[r2SCAN+rVV10] molybdomenite (lead selenite): total magnetic moment per atom = 0.0 Bohr magnetons per atom
[r²SCAN] Y12Co35GaB24 (Cmmm): average volume per atom = 11 Å³ per atom
[r²SCAN] TiTaFeCoAs2 (Pmn21): formation energy per atom = -0.6 eV/atom
[r²SCAN] Ba2CaSc4In3O2 (I4/mmm): formation energy per atom = -1.4 eV/atom